MgHfO3 (No. 148)
functional: SevenNet-0 (machine-learned potential)
bulk modulus: 146 GPa

CdAlBiS (No. 160)
functional: PET-OMAD-S (machine-learned potential)
bulk modulus: 46 GPa

Ge3C (No. 160), under uniaxial strain of -2.25% in the [11-20] direction
functional: r²SCAN
calculated electronic band gap: 0.0 eV

TiZrSb (No. 107)
functional: HSE
volume: 20 Å³ per atom